DFT results

CaLa2TiO6 [C2/m] was studied in MACE-MPA-0+D3(BJ) (machine-learned potential), where its ΔE_f equals -3.52 eV atom⁻¹.
ordered Mg₀.₂₅Cd₀.₂₅Zn₀.₅S [Amm2] was studied in MACE-MPA-0 (machine-learned potential), where its ΔE_f equals -0.91 eV atom⁻¹.
Within optB88-vdW, InZrCu₄ [F4̄3m] is found to have a ΔE_f of -0.12 eV atom⁻¹.
alpha-TiPd was studied in HSE06, where its ΔE_f equals -0.60 eV atom⁻¹.
CaIrCuZn [R3m] was studied in r2SCAN, where its ΔE_f equals -0.26 eV atom⁻¹.
Within SevenNet-l3i5 (machine-learned potential), TiTaC [R3m] is found to have a ΔE_f of -0.65 eV atom⁻¹.
Within WC, Ba₂SbH [P4/nmm] is found to have a ΔE_f of -1.06 eV atom⁻¹.
TbCo₂B₂ [I4/mmm] was studied in MACE-MPA-0 (machine-learned potential) (remark: not the ground state), where its ΔE_f equals -0.57 eV atom⁻¹.
ZrPbS₃Se [Cmc2₁] was studied in rVV10, where its ΔE_f equals -0.93 eV atom⁻¹.
Within HSE06, Re₂GaC [P6₃/mmc] is found to have a ΔE_f of 0.33 eV atom⁻¹.
Within HSE06, Hf₂Ti₂Al₃ [P6/mmm] is found to have a ΔE_f of -0.45 eV atom⁻¹.
CaAu₂Ge₂ [I4/mmm] was studied in PET-OMat-S (machine-learned potential), where its ΔE_f equals -0.45 eV atom⁻¹.
Within MACE-MPA-0 (machine-learned potential), La₂CuSi [Fm3̄m] is found to have a ΔE_f of -0.39 eV atom⁻¹.
Na₃LaO₃ [Pm3̄m] was studied in OFR2, where its ΔE_f equals -2.10 eV atom⁻¹.
Within SevenNet-0 (machine-learned potential), Lu3BiSb2O6 [C2/m] is found to have a ΔE_f of -2.41 eV atom⁻¹.
Within LDA, ordered Sr₂Ge₀.₅Sn₀.₅ [R3̄m] is found to have a ΔE_f of -0.58 eV atom⁻¹.